Crystal & Symmetry & System & Theory & ΔH_f [eV per atom] & observed \\
\hline
TaNiAs2 & Pnma & - & r²SCAN & -0.46 & - \\
PbSn₂IF₅ & Cm & - & PBE & -2.00 & - \\
Be₃Hf₂O₇ & P4̄2₁m & - & r²SCAN & -3.26 & - \\
S & P3₁21 & - & r²SCAN+D4 & 0.04 & S (monoclinic β, P21/c): formation enthalpy = 0.3 kJ/mol (relative to rhombic sulfur) \\
ZrGa₃Al & P4/mmm & - & PBE & -0.36 & - \\
KNiRuO₄ & Pm & - & HSE06 & -1.27 & - \\
LuNiO₃ perovskite & P2₁/c & - & r²SCAN+U & -2.48 & - \\
Lu₃NiOs₅ & R3̄m & - & PBE & -0.35 & - \\
Ba₂HfO₄ & I4/mmm & - & HSE06 & -3.23 & - \\
Tl₂SiAs₂ & C2/c & - & r²SCAN+rVV10 & -0.03 & - \\
KFe₇O₁₁ & R3̄m & - & r²SCAN+U & -1.71 & - \\
ScInTeSe & R3m & - & r²SCAN+rVV10 & -1.16 & - \\
LiPd₂Sn₆ & P4/mbm & - & r²SCAN & -0.26 & - \\
BeClF & P2₁2₁2₁ & - & r²SCAN & -2.56 & - \\
Cu2ZrF10 & P-6m2 & - & r²SCAN & -2.48 & - \\
PmMg₁₂Cd₂SnBi₉ & P1̄ & non-spin-polarized & r²SCAN & -0.30 & - \\